HSE gives La2OS2 (Ibam) a theoretical minimum direct band gap of 2.19 eV and a theoretical Eg^SOC of 1.88 eV.
HSE predicts that TcNaRbCl6 (P-31c) has a theoretical minimum direct band gap of 3.40 eV.
HSE predicts that PuIBr (C2/m) has a theoretical minimum direct band gap of 0.14 eV.
r²SCAN gives Cs3BaP2O8 (C2/m) a theoretical minimum direct band gap of 0.15 eV.
HSE gives Sr3CaCl4F4 (P4mm) a theoretical minimum direct band gap of 7.15 eV and a theoretical Eg^SOC of 7.11 eV.
HSE predicts that RbAgSe2O8 (C2/m) has a theoretical minimum direct band gap of 2.18 eV and a theoretical Eg^SOC of 2.14 eV.
HSE gives InSbO4 (P21/c) a theoretical minimum direct band gap of 2.74 eV, a theoretical Eg^SOC of 2.74 eV and a theoretical minimum vertical band gap in the presence of SOC of 2.74 eV.
HSE gives C10H11FeN4O3S (P-1) a theoretical minimum direct band gap of 3.39 eV.
GW (G0W0@r2SCAN) gives W2BaTeO9 (P21) a theoretical minimum direct band gap of 5.40 eV, a Z factor at the valence band edge of 0.77, a renormalisation factor Z at the conduction-band minimum of 0.80, a theoretical Eg^SOC of 5.20 eV and a theoretical minimum vertical band gap in the presence of SOC of 5.33 eV.
HSE predicts that AgPtF6 (P-1) has a theoretical minimum direct band gap of 1.79 eV.
HSE gives Eu2MnH6 (Fm-3m) a theoretical minimum direct band gap of 1.97 eV.
r²SCAN gives Ca2BiRhO6 (P21/c) a theoretical minimum direct band gap of 0.52 eV and a theoretical Eg^SOC of 0.53 eV.
HSE predicts that OsFr3O4 (I4/mmm) has a theoretical minimum direct band gap of 1.75 eV.
HSE gives Sn2Ba3As4 (C2/c) a theoretical minimum direct band gap of 1.11 eV, a theoretical Eg^SOC of 1.04 eV and a theoretical minimum vertical band gap in the presence of SOC of 1.08 eV.
HSE gives VFr2I6 (R-3m) a theoretical minimum direct band gap of 0.86 eV.
r2SCAN+rVV10 predicts that NbPb2K3S6 (C2/m) has a theoretical minimum direct band gap of 0.98 eV and a theoretical Eg^SOC of 0.89 eV.
HSE predicts that InMgKBr6 (P-31c) has a theoretical minimum direct band gap of 4.11 eV, a theoretical Eg^SOC of 3.94 eV and a theoretical minimum vertical band gap in the presence of SOC of 3.94 eV.
HSE gives V2BaSiO8 (P-3) a theoretical minimum direct band gap of 4.96 eV and a theoretical Eg^SOC of 4.85 eV.
HSE predicts that Sr2FeAmO6 (Fm-3m) has a theoretical minimum direct band gap of 2.40 eV.
HSE gives Ca3MgO4 (P4/mmm) a theoretical minimum direct band gap of 5.51 eV and a theoretical Eg^SOC of 5.49 eV.
HSE gives Sc5Tc2O12 (C2/m) a theoretical minimum direct band gap of 1.68 eV.
r2SCAN+rVV10 predicts that Rb2OsBr5Cl (I4mm) has a theoretical minimum direct band gap of 0.40 eV and a theoretical Eg^SOC of 0.00 eV.
HSE gives RbCa2PuCl8 (P2/m) a theoretical minimum direct band gap of 3.64 eV.
HSE gives C21H16FN (P-1) a theoretical minimum direct band gap of 3.59 eV and a theoretical Eg^SOC of 3.52 eV.
r2SCAN+rVV10 gives Cs5AsP4S12 (P42/m) a theoretical minimum direct band gap of 2.59 eV.
HSE predicts that CaF2-type UN2 has a theoretical minimum direct band gap of 1.76 eV, a theoretical Eg^SOC of 1.36 eV and a theoretical minimum vertical band gap in the presence of SOC of 1.67 eV.
HSE predicts that CsSmSe2 (R-3m) (remark: 4f levels left out) has a theoretical minimum direct band gap of 3.22 eV.
HSE predicts that RuTl2LiCl6 (P-3m1) has a theoretical minimum direct band gap of 2.05 eV.
HSE predicts that ULi2K2Te4 (C2/m) has a theoretical minimum direct band gap of 2.01 eV.
HSE gives PaRb2I5Cl (I4mm) a theoretical minimum direct band gap of 3.24 eV.
r²SCAN predicts that TiNa2SiS5 (Cmc21) has a theoretical minimum direct band gap of 1.37 eV.
HSE gives Tl3YSb2S6 (C2/m) a theoretical minimum direct band gap of 1.42 eV, a theoretical Eg^SOC of 1.19 eV and a theoretical minimum vertical band gap in the presence of SOC of 1.27 eV.